{"compound": "Zr2MgNaF11", "space_group": "Cm, No. 8", "method": "r²SCAN", "density [g/cm³]": 3.48, "energy above competing phases [meV/atom]": -1, "cohesive energy [eV/atom]": 5.48}
{"compound": "InZnSr", "space_group": "P-6m2, No. 187", "method": "r²SCAN", "formation energy [eV/atom]": -0.4}
{"compound": "Al2MoNbTi4", "space_group": "I4/mmm, No. 139", "method": "r²SCAN", "net magnetic moment [μB/atom]": 0.0}
{"compound": "HgSr4O5", "space_group": "C2, No. 5", "method": "HSE06", "calculated band gap [eV]": 3.3}
{"compound": "RuTa3B4", "space_group": "Immm, No. 71", "method": "PBE", "shear modulus [GPa]": 153, "Young's modulus [GPa]": 385}
{"compound": "Zn2BeP2", "space_group": "P42/nmc, No. 137", "method": "r²SCAN+rVV10", "net magnetic moment [μB/atom]": 0.0}
{"compound": "CrRb3Cl5", "space_group": "C2/c, No. 15", "method": "r²SCAN+U+rVV10", "remark": "the magnetic order is undecided", "largest atomic moment [μB]": 3.41, "magnetisation [T]": 0.18, "lead of parallel spins over the best other order [meV per magnetic atom]": 0.0}
{"compound": "V3Fe4O12", "space_group": "P1, No. 1", "method": "r²SCAN+U", "volume [Å³/atom]": 10}
{"compound": "delafossite CuTaN2", "space_group": "R-3m", "method": "r²SCAN", "density [g/cm³]": 9.15, "energy above competing phases [meV/atom]": 147}
{"compound": "VCsH3", "space_group": "Ama2, No. 40", "method": "r²SCAN+rVV10", "net magnetic moment [μB/atom]": 0.0}
{"compound": "PdHgCl4", "space_group": "P-421m, No. 113", "method": "r²SCAN+rVV10", "volume [Å³/atom]": 26}
{"compound": "ZnFeLiP2", "space_group": "P-4m2, No. 115", "method": "r²SCAN", "net magnetic moment [μB/atom]": 0.0}